Compound  Symmetry  Case  Functional  Remark  Result  expt.
ordered In0.5Al0.5P  Pm  C dopant on a P site (site 1 of 6), 1/12 substitution  PET-OMAD-S (machine-learned potential)  -  substitution energy 2.80 eV  -
Zn2SeTe  Pmm2  neutral Se vacancy (site 2 of 2), 24-atom cell, from the pure elements  LDA  doubtful: it includes the strain energy of another functional's geometry  formation energy 3.66 eV  -
Pt  Fm-3m  -  r2SCAN  -  lattice constant a 3.940 Å  a = 3.924 Å (291 K, X-ray diffraction)
Sc2FeAl4Si2  I4/mmm  neutral Al vacancy, 36-atom cell, from the pure elements  MACE-MPA-0 (machine-learned potential)  -  formation energy 2.20 eV  -
Bi3InS6  Cmc21  neutral antisite Bi on the In sublattice, supercell size: 40 atoms, reference: pure elements  r²SCAN+SOC  -  formation energy 1.67 eV  -
InGa4As4Sb  Imm2  Se substituting for Sb, 1 in 5  HSE06  doubtful  substitution energy 0.06 eV  -
rutile tin(IV) oxide  P42/mnm  Se dopant on an O site, doped with 3.12% selenium  r2SCAN  doubtful: the cell isn't fully relaxed  computed widest gap near the Fermi level 0.965 eV; computed gap between filled and empty levels 0.965 eV  undoped SnO2 (P42/mnm): band gap = 3.47 eV (298 K)
(110) Ti8N3O2 surface  C2/m  15.1-Å-thick slab  LDA  doubtful: it includes the strain energy of another functional's geometry  surface energy 2.59 J/m2  -
BiSb3Se6  P21/m  -  PBEsol  -  volume 27.4 Å³/atom  -
ZnInSn  F-43m  Ga dopant on a Zn site, 1/8 substitution  PBEsol  -  density of states within about 0.4 eV of the Fermi level 0.452 states/eV per atom  -
Ti6Ir7Al16  Fm-3m  -  PBEsol+SOC  -  density of states within about 0.4 eV of the Fermi level 0.555 states/eV per atom  -
(100) La4RuIr surface  Cmmm  18.8-Å-thick slab  HSE06  -  work function 2.62 eV  -
Ni2Rh2Pd  Immm  -  PBEsol  -  density of states within about 0.4 eV of the Fermi level 1.669 states/eV per atom; spin polarisation near the Fermi level -10.07 %; largest spin moment on one atom 0.367 μB; energy of mixing from Rh4Pd and Ni4Pd in the Immm structure 9.179 meV/atom  -
ordered TiTa0.5Nb0.5C  P3m1  -  r2SCAN  -  lattice constant a 3.088 Å; lattice constant c 19.72 Å  -
SrMnSi  -  film with its surfaces parallel to the (100) planes, approximately 10 Å thick, indexed in the ordered unit cell, with La on the outermost Sr sites  PBEsol  doubtful  density of states within about 0.2 eV of the Fermi level 0.784 states/eV per atom; spin polarisation near the Fermi level -14.03 %; largest spin moment on one atom 1.960 μB  -
Ni6CuIn5  P-6m2  Ga substituting for In (site 2 of 4), 1 in 15  r2SCAN  -  lattice constant a 5.155 Å; lattice constant c 8.428 Å; mean distance from the doped site to its 6 nearest neighbours 2.513 Å; change in volume per atom -1.104 %  -
Nb2W5C7  P-6m2  B dopant on a C site (site 2 of 4), doped with 14.3% boron  r2SCAN  -  lattice constant a 2.949 Å; lattice constant c 20.20 Å; mean distance from the doped site to its 6 nearest neighbours 2.289 Å; change in volume per atom 1.400 %  -
Pd3In  Pm-3m  -  PBEsol  -  density of states within about 0.4 eV of the Fermi level 0.768 states/eV per atom  -
(010) monoclinic TbHO2 surface  -  3.6-Å-thick slab  PBEsol  -  electron affinity 2.34 eV  -
(110) Mg3Zn2Sn surface  P4/mmm  4.7-Å-thick slab  HSE06  doubtful: it includes the strain energy of another functional's geometry  surface energy 0.59 J/m2  -
Ba2LaRh  P4/nmm  (101) surface, 8.0 Å film  SOGGA  -  work function 2.37 eV  -
La2FeAlC  P4/mmm  -  vdW-DF-C09  -  density of states within about 0.4 eV of the Fermi level 0.806 states/eV per atom; spin polarisation near the Fermi level -8.39 %; largest spin moment on one atom 1.054 μB  -
La2Pd3AuP4  C222  Se dopant on a P site (site 2 of 3), 1/12 substitution  PBEsol  -  substitution energy 0.53 eV  -
MgFe3C  Pm-3m  -  LDA  -  density of states within about 0.4 eV of the Fermi level 0.919 states/eV per atom; spin polarisation near the Fermi level -51.31 %; largest spin moment on one atom 1.290 μB  -
Sc4PTeS2  Imma  -  PET-MAD-S 1.6 (machine-learned potential)  -  volume 20.2 Å³/atom  -
W2CoNi  C2/m  -  PBEsol  -  formation energy 0.26 eV/atom  -
Ti2Mo6CN3  C2  -  LDA  -  density of states within about 0.4 eV of the Fermi level 0.478 states/eV per atom  -
Pb6Sn2Te5S3  Cm  -  PBEsol  -  formation energy -0.37 eV/atom  -
(110) SrCaSn surface  F-43m  16.3-Å-thick slab  WC  doubtful: it includes the strain energy of another functional's geometry  surface energy 0.59 J/m2  -
SrZnGa2Sn  Imm2  -  PET-OMat-S (machine-learned potential)  -  volume 23.6 Å³/atom  -
YPdBC  -  film with its surfaces parallel to the (100) planes, approximately 9 Å thick, indexed in the ordered unit cell, with Cu on the outermost Pd sites  HSE06  -  work function 3.17 eV  -
(110) MgVRu2 surface  P4/mmm  4.2-Å-thick slab  r²SCAN+rVV10  -  work function 4.65 eV  -